DFT results

We ran r²SCAN on NaBaCuO2 (space group P2/c) and found that its electron density-of-states effective mass is 0.69 mₑ, its Nc at 300 K is 1.4e+19 per cm³, its spacing of the two lowest CBs is 0.19 eV, its effective mass of a hole (m*h) is 3.9 mₑ, its DOS effective mass m*_DOS (holes) is 15 mₑ and its effective density of states in the valence band at 300 K is 1.5e+21 per cm³.
We ran r²SCAN+rVV10 on SrPbGeS4 (space group P21/m) and found that its electron density-of-states effective mass is 0.96 mₑ, its Nc at 300 K is 2.4e+19 per cm³, its spacing of the two lowest CBs is 0.01 eV, its effective mass of a hole (m*h) is 1.2 mₑ, its DOS effective mass m*_DOS (holes) is 1.3 mₑ and its effective density of states in the valence band at 300 K is 3.7e+19 per cm³.
We ran r²SCAN on sodium hexafluoroniobate (NaNbF6) (space group R-3) and found that its electron density-of-states effective mass is 42 mₑ, its Nc at 300 K is 6.7e+21 per cm³, its spacing of the two lowest CBs is 0.00 eV, its effective mass of a hole (m*h) is 14 mₑ, its DOS effective mass m*_DOS (holes) is 27 mₑ and its effective density of states in the valence band at 300 K is 3.4e+21 per cm³.
When V2AtCl5 (space group Pm) is calculated with r²SCAN+U+rVV10, the electron density-of-states effective mass is 7.5 mₑ, the Nc at 300 K is 5.1e+20 per cm³, the spacing of the two lowest conduction bands in the spin channel of the CBM is 0.00 eV, the effective mass of a hole (m*h) is 4.1 mₑ, the DOS effective mass m*_DOS (holes) is 9.0 mₑ and the effective density of states in the valence band at 300 K is 6.8e+20 per cm³.
When C6H4BrNO3 (space group P21/c) is calculated with r²SCAN+rVV10, the electron density-of-states effective mass is 4.7 mₑ, the Nc at 300 K is 2.6e+20 per cm³, the spacing of the two lowest CBs is 0.00 eV, the effective mass of a hole (m*h) is 1.5 mₑ, the DOS effective mass m*_DOS (holes) is 2.8 mₑ and the effective density of states in the valence band at 300 K is 1.2e+20 per cm³.
We ran r²SCAN+U+rVV10 on RbTiCl4 (space group C2/c) and found that its electron density-of-states effective mass is 3.5 mₑ, its Nc at 300 K is 1.7e+20 per cm³, its spacing of the two lowest conduction bands in the spin channel of the CBM is 0.06 eV, its spin splitting between the conduction band edges is 0.66 eV, its effective mass of a hole (m*h) is 3.8 mₑ and its DOS effective mass m*_DOS (holes) is 2.6 mₑ.
We ran r²SCAN on TlV5Se8 (space group Cm) and found that its electron density-of-states effective mass is 1.4 mₑ, its Nc at 300 K is 4e+19 per cm³, its spacing of the two lowest conduction bands in the spin channel of the CBM is 0.10 eV, its spin splitting between the conduction band edges is 0.49 eV, its effective mass of a hole (m*h) is 3.2 mₑ and its DOS effective mass m*_DOS (holes) is 2.7 mₑ.
When KNa2RhH6 (space group P-3m1) is calculated with r²SCAN, the electron density-of-states effective mass is 0.65 mₑ, the Nc at 300 K is 1.3e+19 per cm³, the spacing of the two lowest CBs is 2.22 eV, the effective mass of a hole (m*h) is 26 mₑ, the DOS effective mass m*_DOS (holes) is 45 mₑ and the effective density of states in the valence band at 300 K is 7.6e+21 per cm³.